Calculations on NaBaAs (F-43m) with HSE06 yield a theoretical minimum vertical gap between the valence and conduction bands of 2.22 eV.
Calculations on SrMgSi (Pnma) with HSE06 yield a theoretical minimum vertical gap between the valence and conduction bands of 0.38 eV.
Calculations on BaScO2(OH) (Pmc21) with HSE06 yield a theoretical minimum vertical gap between the valence and conduction bands of 5.10 eV.
Calculations on spinel cadmium indium selenide with HSE06 yield a theoretical minimum vertical gap between the valence and conduction bands of 1.28 eV. In experiments on CdIn2Se4 (α, P-42m), the smallest direct gap is 1.65 eV (thermoreflectance).
Calculations on CdAs2 (cadmium diarsenide) (I4_122) with HSE06 yield a theoretical minimum vertical gap between the valence and conduction bands of 1.49 eV.
With HSE06, we obtain for GeBrF (P2_1/c) a theoretical minimum vertical gap between the valence and conduction bands of 4.19 eV.
With HSE06, we obtain for α′-calcium tetrahydroborate (I-42d) a theoretical minimum vertical gap between the valence and conduction bands of 6.62 eV.
Calculations on Li3AgBr4 (Pm-3m) with HSE06 yield a theoretical minimum vertical gap between the valence and conduction bands of 4.51 eV.
Calculations on Bi2InS4Cl (C2/m) with HSE06 yield a theoretical minimum vertical gap between the valence and conduction bands of 2.41 eV.
Calculations on Cs2YIO6 (Fm-3m) with HSE06 yield a theoretical minimum vertical gap between the valence and conduction bands of 3.91 eV, a density of 6.28 g/cm^3 and a decomposition energy (negative if stable) of 128 meV atom⁻¹.
Calculations on La2O2(CN2) (Cmce) with HSE06 yield a theoretical minimum vertical gap between the valence and conduction bands of 4.94 eV.
With r2SCAN+rVV10, we obtain for RbNaCrO4 (Cmcm) a theoretical minimum vertical gap between the valence and conduction bands of 3.24 eV.